## (211) cubic BaFeO3 surface
r2SCAN meta-GGA results
meta-GGA (r2SCAN) adsorption energy for *H: -1.284 eV
CO adsorption energy using the regularized-restored SCAN (r²SCAN) functional: -0.24 eV
difference in adsorption energy (H minus CO) at the r2SCAN level: -1.04 eV

## (130) NSiZr3 surface (Cmcm)
r2SCAN meta-GGA results
meta-GGA (r2SCAN) adsorption energy for *H: -1.56 eV

## (11-23) NTi3 surface (R-3c)
r2SCAN meta-GGA results
meta-GGA (r2SCAN) adsorption energy for *H: -1.53 eV

## Pd5TlP (P4/mmm), (001) surface
r2SCAN meta-GGA results
meta-GGA (r2SCAN) adsorption energy for *H: -0.44 eV
meta-GGA (r2SCAN) adsorption energy for *S: -0.91 eV
r2SCAN adsorption energy of H relative to that of S: 0.47 eV

## (012) Ni3PdSi4 surface (P2_1/m)
r2SCAN meta-GGA results
meta-GGA (r2SCAN) adsorption energy for *H: -0.65 eV
meta-GGA (r2SCAN) adsorption energy for *S: -1.205 eV
r2SCAN adsorption energy of H relative to that of S: 0.55 eV

## (010) N3Sc2Ta surface (Pnma)
r2SCAN meta-GGA results
meta-GGA (r2SCAN) adsorption energy for *H: -0.58 eV

## dicalcium ruthenate (Ca2RuO4) (P2_1/c), (100) surface plane
r2SCAN meta-GGA results
meta-GGA (r2SCAN) adsorption energy for *H: -0.509 eV
CO adsorption energy using the regularized-restored SCAN (r²SCAN) functional: -0.96 eV
difference in adsorption energy (H minus CO) at the r2SCAN level: 0.45 eV

## D011 nickel trialuminide
r2SCAN meta-GGA results
meta-GGA (r2SCAN) adsorption energy for *H: -0.29 eV

## (310) Bi2Ni3Sb surface (Cmcm), slab: large
r2SCAN meta-GGA results
meta-GGA (r2SCAN) adsorption energy for *H: -0.512 eV
CO adsorption energy using the regularized-restored SCAN (r²SCAN) functional: -1.66 eV
difference in adsorption energy (H minus CO) at the r2SCAN level: 1.15 eV

## CaY3 (P-6m2), (0001) surface
r2SCAN meta-GGA results
meta-GGA (r2SCAN) adsorption energy for *H: -1.08 eV

## (001) CoLi2O4Sr surface (I-42m)
r2SCAN meta-GGA results
meta-GGA (r2SCAN) adsorption energy for *H: -1.14 eV
meta-GGA (r2SCAN) adsorption energy for *S: 0.18 eV
r2SCAN adsorption energy of H relative to that of S: -1.32 eV

## Ba2Pd7 (R-3m), (0001) surface
r2SCAN meta-GGA results
meta-GGA (r2SCAN) adsorption energy for *H: -0.83 eV
meta-GGA (r2SCAN) adsorption energy for *O: 0.33 eV
r2SCAN adsorption energy of H relative to that of O: -1.17 eV

## CuPdO2 (Pmmm), (011) surface, slab: large
r2SCAN meta-GGA results
meta-GGA (r2SCAN) adsorption energy for *H: -0.821 eV

## (112) GaTa2 surface (I4/mcm)
r2SCAN meta-GGA results
meta-GGA (r2SCAN) adsorption energy for *H: -1.05 eV

## Hf2ZrB6 (P6/mmm), (10-13) surface
r2SCAN meta-GGA results
meta-GGA (r2SCAN) adsorption energy for *H: -1.14 eV
meta-GGA (r2SCAN) adsorption energy for *N: -1.78 eV
r2SCAN adsorption energy of H relative to that of N: 0.64 eV

## SrRhAs (P213), (201) surface
r2SCAN meta-GGA results
meta-GGA (r2SCAN) adsorption energy for *H: -0.479 eV
CO adsorption energy using the regularized-restored SCAN (r²SCAN) functional: -1.80 eV
difference in adsorption energy (H minus CO) at the r2SCAN level: 1.32 eV

## Tm5Rh4Ge10 (P4/mbm), slab: large
r2SCAN meta-GGA results
meta-GGA (r2SCAN) adsorption energy for *H: -0.95 eV

## (110) OsRuZr2 surface (Fm-3m)
r2SCAN meta-GGA results
meta-GGA (r2SCAN) adsorption energy for *H: -1.246 eV

## (10-10) BNb2Sn surface (P6_3/mmc), slab: large
r2SCAN meta-GGA results
meta-GGA (r2SCAN) adsorption energy for *H: -0.38 eV

## (0001) Fe8TaZr3 surface (R3m)
r2SCAN meta-GGA results
meta-GGA (r2SCAN) adsorption energy for *H: -0.82 eV
meta-GGA (r2SCAN) adsorption energy for *S: -3.57 eV
r2SCAN adsorption energy of H relative to that of S: 2.75 eV

## N9ScTi9 (P-1)
r2SCAN meta-GGA results
meta-GGA (r2SCAN) adsorption energy for *H: -0.68 eV
OH adsorption energy using the regularized-restored SCAN (r²SCAN) functional: -1.348 eV
difference in adsorption energy (H minus OH) at the r2SCAN level: 0.67 eV

## TaNiB2 (Pnma)
r2SCAN meta-GGA results
remark: −0.63 eV on another face
meta-GGA (r2SCAN) adsorption energy for *H: -1.02 eV

## TiWCu (P4/nmm), (001) surface
r2SCAN meta-GGA results
meta-GGA (r2SCAN) adsorption energy for *H: -0.79 eV
OH adsorption energy using the regularized-restored SCAN (r²SCAN) functional: -2.222 eV
difference in adsorption energy (H minus OH) at the r2SCAN level: 1.44 eV

## Hf3Si2 (P4/mbm)
r2SCAN meta-GGA results
meta-GGA (r2SCAN) adsorption energy for *H: -1.33 eV

## (100) CuNi2O4 surface (Fd-3m)
r2SCAN meta-GGA results
meta-GGA (r2SCAN) adsorption energy for *H: -1.36 eV
meta-GGA (r2SCAN) adsorption energy for *S: 0.28 eV
r2SCAN adsorption energy of H relative to that of S: -1.64 eV

## Al16Ni7Zr6 (Fm-3m)
r2SCAN meta-GGA results
remark: −1.22 eV on another face
meta-GGA (r2SCAN) adsorption energy for *H: -1.53 eV

## (010) Ga2PdY surface (Cmcm)
r2SCAN meta-GGA results
meta-GGA (r2SCAN) adsorption energy for *H: -0.20 eV
meta-GGA (r2SCAN) adsorption energy for *S: -2.23 eV
r2SCAN adsorption energy of H relative to that of S: 2.03 eV

## Co2TiGa (Fm-3m), (110) surface
r2SCAN meta-GGA results
meta-GGA (r2SCAN) adsorption energy for *H: -0.95 eV
NH2 adsorption energy using the regularized-restored SCAN (r²SCAN) functional: -0.97 eV
difference in adsorption energy (H minus NH2) at the r2SCAN level: 0.02 eV

## (110) TaW7 surface (Im-3m)
r2SCAN meta-GGA results
meta-GGA (r2SCAN) adsorption energy for *H: -0.94 eV
meta-GGA (r2SCAN) adsorption energy for *Cl: -2.09 eV
r2SCAN adsorption energy of H relative to that of Cl: 1.16 eV

## As3Dy4S (I4/mmm)
r2SCAN meta-GGA results
meta-GGA (r2SCAN) adsorption energy for *H: 0.66 eV
NH2 adsorption energy using the regularized-restored SCAN (r²SCAN) functional: -0.33 eV
difference in adsorption energy (H minus NH2) at the r2SCAN level: 0.98 eV

## (105) BeCu2Pt2 surface (I4/mmm), slab: large
r2SCAN meta-GGA results
meta-GGA (r2SCAN) adsorption energy for *H: -0.559 eV

## Li2AgSn (F-43m), (111) surface
r2SCAN meta-GGA results
meta-GGA (r2SCAN) adsorption energy for *H: -0.08 eV
meta-GGA (r2SCAN) adsorption energy for *Cl: -2.13 eV
r2SCAN adsorption energy of H relative to that of Cl: 2.05 eV